r²SCAN gives the (11-20) surface of W2TiSiC4 (space group P3m1) (8.0 Å film) an average nearest-neighbour interatomic distance of 1.931 Å, a slab thickness between the outermost nuclei of 7.229 Å and a shortest interatomic distance d_min of 1.793 Å. r²SCAN+SOC gives the (001) HfRhSi surface (space group Pnma, no. 62) (11.1-Å-thick slab) a WF of 3.77 eV. HISS gives YZrN2 (space group R-3m, no. 166) an electronic density of states near the Fermi level (within about 0.4 eV) of 0.175 states/eV per atom. GGA-PBEsol gives the (101) Ru3ZnSi2 surface (space group P4/mmm, no. 123) (11.1-Å-thick slab) a surface formation energy of 2.67 J/m². GGA-PBEsol predicts that Pb substituting for Sn in In6Sn (space group R-3) (1 in 5) has a length of lattice vector a of 14.11 Å, a c lattice constant of 3.179 Å, a mean distance between the dopant and its 8 nearest neighbours of 3.315 Å and a relative change in volume per atom of 0.362 %. GGA-PBEsol predicts that Nb substituting for Cd in chalcopyrite CdGeAs2 (space group I-42d) (1 in 10) has a cell spin magnetic moment of 1.074 Bohr magnetons and a largest atomic spin magnetic moment of 0.517 Bohr magnetons. BLYP predicts that a neutral Al vacancy (next to 8 Al, 2 Mo, 1 Ta and 1 Ti) in TiTaMo2Al8 (space group Imm2) (36-atom cell, from the pure elements) (remark: doubtful: it includes the strain energy of another functional's geometry) has an E_f of 0.48 eV. rVV10 gives a two-dimensional structure of Hf3TiS8 (space group R-3m, no. 166) (1L) an IP of 6.41 eV. AK13 predicts that Co(Ga) in GaS (space group R-3m, no. 166) (1 of 14 replaced) has a cell spin magnetic moment of 1.997 Bohr magnetons and a largest atomic spin magnetic moment of 2.059 Bohr magnetons. r²SCAN gives Ba4CaAl5Sn (space group P-6m2, no. 187) (remark: doubtful) an electronic density of states near the Fermi level (within about 0.4 eV) of 0.303 states/eV per atom. r²SCAN+SOC predicts that the (10-10) surface of Y6AlSb2 (space group P-62m) (21.2 Å film) (remark: doubtful: it includes the strain energy of another functional's geometry) has a surface formation energy of 0.87 J/m². HSEsol gives the (110) Ba2MgBi2 surface (space group Cmc2_1, no. 36) (14.4-Å-thick slab) a calculated bandgap of 0.95 eV. r²SCAN gives the (11-20) InGaAl3P5 surface (space group R3m, no. 160) (7.8-Å-thick slab) an average nearest-neighbour interatomic distance of 2.348 Å, a slab thickness between the outermost nuclei of 6.823 Å and a shortest interatomic distance d_min of 2.308 Å. PET-OMat-S (machine-learned potential) gives Hg(Cu) in Sr3Cu2Zn2As4 (space group P-3m1, no. 164) (1 of 6 replaced) a substitution energy of 0.72 eV. r²SCAN predicts that the (001) surface of Sc2NO (space group C2/c) (6.7 Å film) has a calculated bandgap of 0.00 eV. OFR2 predicts that In2CrAlO6 (space group R3) has a total magnetic moment per atom of 0.30 μB/atom.